Calculated properties

According to r2SCAN, the (10-10) surface of Nb9PdAs7 (P-6) (ending in Nb (out of NbAs) over Nb) has an E_vac − EF of 3.66 eV.
At the r2SCAN level, trigonal Al2YSi2 (10-10) (P-3m1) (top layer Y, then AlSi) shows an E_vac − EF of 2.74 eV.
At the r2SCAN level, the (100) surface of Y3ZrZn4 (P4/mmm) (ending in Y3Zr over 4 Zn) shows an E_vac − EF of 3.37 eV.
According to r2SCAN, anti-ThCr2Si2-type BiGd2O2 (0 0 1) (top layer a half-occupied layer of Bi, then Gd) has an E_vac − EF of 5.32 eV.
At the r2SCAN+rVV10 level, monoclinic SrBaAs6 (0 0 1) (Cm) (top layer Ba, then As) shows an E_vac − EF of 2.06 eV.
At the r2SCAN level, cubic CdNi4Pr (1 0 0) (F-43m) (top layer a half-occupied layer of Cd, then 2 Ni) shows an E_vac − EF of 4.15 eV.
According to r2SCAN, the (10-10) surface of U2Ti (P6/mmm) (ending in U over Ti) has an E_vac − EF of 3.19 eV.
At the r2SCAN level, tetragonal InAu2Y2 (1 1 0) (P4/mbm) (top layer Au, then Y2Au2) shows an E_vac − EF of 4.36 eV.
At the r2SCAN level, the (111) surface of LiRuIn2 (Fm-3m) (ending in In over Ru) shows an E_vac − EF of 4.25 eV.
According to r2SCAN, ilmenite silver bismuthate (10-11) (top layer Ag, then O) has an E_vac − EF of 5.81 eV.
At the r2SCAN level, the (100) surface of TiFe2Pt (P4/mmm) (ending in TiFe over FePt) shows an E_vac − EF of 4.15 eV.
According to r2SCAN, orthorhombic SnRh2 (2 1 0) (Pnma) (top layer RhSn, then Rh) has an E_vac − EF of 4.66 eV.
At the r2SCAN level, L21 AlHfPd2 (1 1 0) (top layer AlHfPd2, then AlHfPd2) shows an E_vac − EF of 4.15 eV.
According to r2SCAN, monoclinic Pd5S2 (1 1 0) (C2/c) (top layer S, then Pd) has an E_vac − EF of 5.08 eV.
At the r2SCAN level, orthorhombic dimolybdenum nitride (0 0 1) (Pmmn) (top layer N, then Mo) shows an E_vac − EF of 4.23 eV. In the lab, Mo2N (phase not stated) shows a work function of 5.33 eV.
According to r2SCAN, orthorhombic NiMoWB2 (1 1 2) (Imm2) (top layer B, then W) has an E_vac − EF of 4.98 eV.